First-principles data

Task: estimate the DFT-PBE result for Pd8In3Sn (space group P-6m2, No. 187) (under 12 GPa).
Answer: DOS within ~0.4 eV of E_F 0.367 states/eV per atom

Q: What does optB86b-vdW give for Sc3Co2Ge3 (space group Cmcm, No. 63) (under biaxial strain of +2% in the (001) plane)?
A: The DOS within ~0.4 eV of E_F is 0.710 states/eV per atom.

Q: What does DFT-PBE give for Ti8C5 (space group R-3m, No. 166) (under biaxial strain of -0.75% in the (0001) plane)?
A: The DOS within ~0.4 eV of E_F is 0.508 states/eV per atom, the E(ε) − E(0) is 1.875 meV per atom and the average in-plane stress (tensile positive) is -3.143 GPa.

Q: What does DFT-PBE give for NbVN2 (space group Pmm2, No. 25)?
A: The DOS within ~0.4 eV of E_F is 0.186 states/eV per atom.

Task: estimate the DFT-PBEsol result for SnSi11 (space group C222, No. 21) (under biaxial strain of -0.8% in the (001) plane).
Answer: DOS within ~0.4 eV of E_F 0.363 states/eV per atom and average in-plane stress (tensile positive) -1.900 GPa

Q: What does DFT-PBEsol give for AlGaNAs (space group P1, No. 1)?
A: The DOS within ~0.4 eV of E_F is 0.158 states/eV per atom and the total energy minus that of the Cm configuration in which 67% of pairs are unlike is -0.986 meV per atom.

Task: estimate the DFT (LDA) result for PdPtGeSi (space group Pm, No. 6) (ε_[001] = -2.4%, uniaxial).
Answer: DOS within ~0.4 eV of E_F 0.273 states/eV per atom

Q: What does DFT-PBEsol give for Hf3W3Al2C4 (space group P3m1, No. 156)?
A: The DOS within ~0.4 eV of E_F is 0.373 states/eV per atom.

Q: What does TPSS give for pentlandite nonacobalt octasulfide (under biaxial strain of +2% in the (001) plane)?
A: The DOS within ~0.4 eV of E_F is 0.470 states/eV per atom.

Task: estimate the DFT-PBEsol result for Ag5NiSn2 (space group Pm) (+2.4% biaxial strain in the (100) plane).
Answer: DOS within ~0.4 eV of E_F 0.399 states/eV per atom, E(ε) − E(0) 7.477 meV per atom and average in-plane stress (tensile positive) 2.930 GPa

Q: What does DFT-PBE give for HfNbIr2O8 (space group C2/m, No. 12)?
A: The DOS within ~0.4 eV of E_F is 0.307 states/eV per atom.

Q: What does DFT-PBE give for Hf2Zr3S10 (space group I4/mmm)?
A: The DOS within ~0.4 eV of E_F is 0.210 states/eV per atom.

Task: estimate the PBE+D3(BJ) result for CdSn5O6 (space group Pm, No. 6) (under 2.5 GPa).
Answer: DOS within ~0.4 eV of E_F 0.072 states/eV per atom

Q: What does AM05 give for simple cubic tin?
A: The DOS within ~0.4 eV of E_F is 0.548 states/eV per atom and the highest Γ-point phonon frequency of the simulation cell is 118.3 cm^-1.

Q: What does DFT-r2SCAN give for Si6C5Ge (space group P3m1) (at 4.5 GPa)?
A: The DOS within ~0.4 eV of E_F is 0.123 states/eV per atom.

Q: What does optB88-vdW give for Ti6AlSiC4 (space group P-6m2) (at 2 GPa)?
A: The DOS within ~0.4 eV of E_F is 0.315 states/eV per atom.

Q: What does GFN1-xTB (tight binding) give for CSi5 (space group P-6m2, No. 187) (under biaxial strain of +1% in the (0001) plane, other dimensions fixed)?
A: The DOS within ~0.4 eV of E_F is 0.129 states/eV per atom, the E(ε) − E(0) is 2.383 meV per atom and the average in-plane stress (tensile positive) is 2.039 GPa.

Q: What does optB86b-vdW give for MoAl5 (space group P6_322, No. 182) (ε_[0001] = +2%, uniaxial)?
A: The DOS within ~0.4 eV of E_F is 0.209 states/eV per atom, the E(ε) − E(0) is 4.586 meV per atom and the uniaxial stress (+ tensile, − compressive) is 4.701 GPa.

Task: estimate the DFT-PBE result for vesignieite (BaH2Cu3V2O10) (space group C2/m, No. 12) (under biaxial strain of +2% in the (010) plane, other dimensions fixed).
Answer: DOS within ~0.4 eV of E_F 0.431 states/eV per atom, E(ε) − E(0) 6.129 meV per atom and average in-plane stress (tensile positive) 3.710 GPa

Task: estimate the SCAN result for NaSbSTe (space group Pmm2, No. 25).
Answer: DOS within ~0.4 eV of E_F 0.207 states/eV per atom

Task: estimate the DFT (LDA) result for LiZr4N4Cl4 (space group R-3m, No. 166) (under biaxial strain of -0.75% in the (0001) plane) (remark: doubtful).
Answer: DOS within ~0.4 eV of E_F 0.161 states/eV per atom

Q: What does DFT-PBEsol give for Al4HfNbC5 (space group R3m, No. 160) (keeping the Al4HfZrC5 lattice)?
A: The DOS within ~0.4 eV of E_F is 0.207 states/eV per atom.

Task: estimate the DFT-PBE result for CoRu3Si8 (space group Pm-3m, No. 221).
Answer: DOS within ~0.4 eV of E_F 0.535 states/eV per atom

Task: estimate the DFT-r2SCAN result for HfGeN2 (space group P4/mmm, No. 123).
Answer: DOS within ~0.4 eV of E_F 0.266 states/eV per atom